First-principles data

interstitial H in amorphous In-Sn oxide (In:Sn = 9:1), 153-atom sample no. 3; HSE06 (relaxed in HSE06) + transition-state theory with r²SCAN prefactors (remark: a learned potential made the glass; the activation energy is too high, to judge by measurements on In-Ga-Zn oxides); Ea of defect diffusion in charge state +1, 100–400 °C 1.24 eV; log₁₀(D₀ / cm² s⁻¹) for charge state +1, 100–400 °C -0.8
O-site vacancy in 3:1 In:Ga amorphous oxide (cation atomic ratio), structure 5, 180 atoms per cell; HISS + transition-state theory with r²SCAN prefactors (remark: a learned potential made the glass; not checked against measurements; corrected for the glass's own relaxation); Ea of defect diffusion in charge state +2, 100–400 °C 1.62 eV; log₁₀(D₀ / cm² s⁻¹) for charge state +2, 100–400 °C -0.9
interstitial H in amorphous In-Ga-Mg-O with an In:Ga:Mg atomic ratio of 1:1:1, structure 5, 154 atoms per cell; DD-PBE0 + transition-state theory with r²SCAN prefactors (remark: a learned potential made the glass; the activation energy is too high, to judge by measurements on In-Ga-Zn oxides); Ea of defect diffusion in charge state +1, 100–400 °C 1.99 eV; log₁₀(D₀ / cm² s⁻¹) for charge state +1, 100–400 °C 0.3
interstitial H in amorphous In-Ti-O with an In/Ti atomic ratio of 5/1, structure 4, 155 atoms per cell; HSE06 + transition-state theory with r²SCAN prefactors (remark: a learned potential made the glass; the activation energy is too high, to judge by measurements on In-Ga-Zn oxides); Ea of defect diffusion in charge state +1, 100–400 °C 1.00 eV; log₁₀(D₀ / cm² s⁻¹) for charge state +1, 100–400 °C -1.5
interstitial H in amorphous In-Hf-Zn oxide (In:Hf:Zn = 3:1:2), 145-atom sample no. 2; HISS + transition-state theory with r²SCAN prefactors (remark: a learned potential made the glass; the activation energy is too high, to judge by measurements on In-Ga-Zn oxides); Ea of defect diffusion in charge state +1, 100–400 °C 1.22 eV; log₁₀(D₀ / cm² s⁻¹) for charge state +1, 100–400 °C -1.2
oxygen vacancy (V_O) in amorphous InGaZnO4 quenched at 270 K/ps, structure 8, 168 atoms per cell; DD-PBE0 + transition-state theory with r²SCAN prefactors (remark: a learned potential made the glass; not checked against measurements; corrected for the glass's own relaxation); Ea of defect diffusion in charge state +2, 100–400 °C 1.13 eV
interstitial H in amorphous In-Si-O with an In/Si atomic ratio of 5/1, structure 6, 155 atoms per cell; HSE06 + transition-state theory with r²SCAN prefactors (remark: a learned potential made the glass; the activation energy is too high, to judge by measurements on In-Ga-Zn oxides); Ea of defect diffusion in charge state +1, 100–400 °C 1.55 eV; log₁₀(D₀ / cm² s⁻¹) for charge state +1, 100–400 °C -1.5